Calculated properties

| Compound | Symmetry | System | Method | Ionization potential [eV] |
|---|---|---|---|---|
| monoclinic Bi1 Cr1 F1 O4(110) surface | C2/m, No. 12 | outermost layer half a layer of O, subsurface half a layer of O and Cr, from the bulk band edges | r²SCAN | 8.54 |